1. In2BiSb3Te2 (P1): PBEsol ρ_calc 7.324 g/cm3, average nearest-neighbor distance ⟨d_NN⟩ 2.946 Å, lattice constant a 4.319 Å, unit-cell parameter b 6.971 Å, unit cell dimension c 9.049 Å, average distance d_avg from Sb to the 6 nearest atoms 3.109 Å
2. Al4PAs3 (Amm2): r2SCAN ρ_calc 3.389 g/cm3, average nearest-neighbor distance ⟨d_NN⟩ 2.418 Å, lattice constant a 3.981 Å, unit-cell parameter b 7.959 Å, unit cell dimension c 11.25 Å, average nearest-neighbor distance at the 4-coordinate Al site 2.437 Å
3. KLi6AsO6 (R-3m): r2SCAN ρ_calc 3.247 g/cm3, average nearest-neighbor distance ⟨d_NN⟩ 1.962 Å, lattice constant a 8.030 Å, unit cell dimension c 6.913 Å, average nearest-neighbor distance at the 6-coordinate As site 1.884 Å
4. Rb2ZrClI4Br (I4mm): HSE06 ρ_calc 3.901 g/cm3, average nearest-neighbor distance ⟨d_NN⟩ 2.996 Å, lattice constant a 8.356 Å, unit cell dimension c 10.79 Å, average nearest-neighbor distance for bromine atoms 2.595 Å, average nearest-neighbor distance for iodine atoms 2.883 Å